Simulation summary

Zn4InP5 in P-1 by r2SCAN+rVV10 -> ρ_calc 4.49 g cm⁻³, E_hull (compound itself excluded from the hull) 38 meV/atom, cohesive energy 2.97 eV atom⁻¹
SrBi2NiSe5 in P2_1/c by r²SCAN -> V/N 26.4 A^3/atom
PbHf2O2 in I4/mmm, (103) surface by r²SCAN -> vacuum work function 3.79 eV
Cu2Hg2SiSe5 in C2 by r2SCAN+rVV10 -> V/N 23.4 A^3/atom
Cu2PtGe in Pmmn, no spin by r²SCAN -> ρ_calc 12.30 g cm⁻³, cohesive energy 4.50 eV atom⁻¹, DOS(EF) 0.343 per eV per atom
Mn3AlAs3 in C2221 by r²SCAN -> maximum magnetic moment on an individual atom 4.09 μ_B, μ0M 0.08 T
LaMg2H7 in P4_12_12 by r2SCANh -> energy cost of H2 loss 0.81 eV per molecule, mass of H2 liberated in step 1 per unit mass of starting material 2.07 %
MgWN2 in R3m by r²SCAN -> shear modulus 210 GPa, E-modulus 503 GPa
Au2O3Se3S in P1 by HSE06+D3 -> V/N 18.9 A^3/atom
CuNiPtO4 in Imma by r2SCAN+U -> maximum magnetic moment on an individual atom 1.57 μ_B, μ0M 0.15 T, magnitude of the spin polarisation P at the Fermi energy 100 %, FM stabilisation energy against the most favourable competing order 6 meV per magnetic atom
LiCoAs in P4/nmm, double counting: fixed, kelvin: 600 by PBEsol+DMFT at 600 K with a fixed double counting, paramagnetic -> calculated paramagnetic-phase band gap from dynamical mean-field theory 0.0 eV, DMFT mass enhancement 1.40, Sommerfeld coefficient γ per formula unit from DMFT 10.3 mJ/(mol K²), maximum persistent local magnetic moment along one axis in the paramagnetic state (DMFT) 0.30 μ_B, largest equal-time local moment ⟨m_z²⟩^(1/2) from dynamical mean-field theory (DMFT) 1.43 μ_B
CuCoVO4 in Imma by r2SCAN+U+rVV10 -> E_form -1.66 eV atom⁻¹
SrSi6 in Cmcm by r²SCAN -> V/N 19.2 A^3/atom
InAlSn in P2 by r²SCAN -> V/N 26.4 A^3/atom
YFe2Co2Cu in Amm2 by r²SCAN -> V/N 14.4 A^3/atom
SrCuZnF7 in C2/c by r²SCAN -> maximum magnetic moment on an individual atom 0.08 μ_B, μ0M 0.00 T, FM stabilisation energy against the most favourable competing order 15 meV per magnetic atom